{"compound": "the aqueous cleavage of the Ge-H bond of Ge(GeH3)2F-H (a cluster model of germanium) by F⁻", "system": "3 further explicit waters, etchant at 1 mol/L, associative path", "method": "ωB97M-V/SMD//B3LYP-D4", "remark": "this method missed its lab check; ωB97M-V's barriers for Ge and SiGe are far above those from measured etch rates", "gas-phase electronic term ΔE‡_gas of the Gibbs energy of activation at 25 °C [kJ/mol]": 45.1, "implicit solvation contribution to the free energy barrier at 25 °C [kJ/mol]": 55.3, "ZPE part of the Gibbs barrier (25 °C) [kJ/mol]": -0.6, "thermal contribution to the activation enthalpy (excluding zero-point energy) at 25 °C [kJ/mol]": -2.7, "entropy correction (-TΔS) to the Gibbs activation energy at 25 °C [kJ/mol]": 62.4}
{"compound": "gaseous BeCl2", "system": "name: beryllium dichloride", "method": "CCSD(T)//ωB97X-D3(BJ)", "remark": "not checked against measurements", "VIE [eV]": 12.37, "adiabatic ionisation energy [eV]": 12.23, "adiabatic electron affinity Eea [eV]": 0.24, "vertical detachment energy of the anion [eV]": 1.31}
{"compound": "amorphous In-Ga-Zn oxide (In:Ga:Zn = 2:1:3)", "system": "O atom (neighbours Zn at 1.92 Å (which has 4 O), Ga at 1.97 Å (5 O), In at 2.06 Å (5 O); 2.42 Å from the defect) at an O vacancy holding one H (charge -1; as H on metal; the missing O was bonded to 2 In and 2 Zn; nearest metals Zn at 1.9 Å, In at 1.9 Å, Zn at 2.3 Å, In at 2.6 Å and Zn at 3.7 Å)", "method": "HSE06 ΔSCF on r2SCAN geometries", "remark": "not checked against measurements; a learned potential made the glass; it may ionize in a larger cell; metals trap two of the electrons, and in HSE06 such forms are almost never as stable as charge +1; without the cell's charged background, about 0.2 eV higher per unit of positive charge", "O 1s BE shift vs. mean O BE of the defect-free film [eV]": -0.85}
{"compound": "In-Ga-Zn oxide (amorphous, 1:2:1 metal atomic ratio)", "system": "O atom (bonded to 3 Ga at 1.83 to 1.95 Å), quenched, defect-free, sample ID 3", "method": "r2SCAN", "remark": "such values missed their lab check; a learned potential made the glass", "oxygen-17 quadrupolar coupling C_Q [MHz]": 6.93, "η (EFG)": 0.21}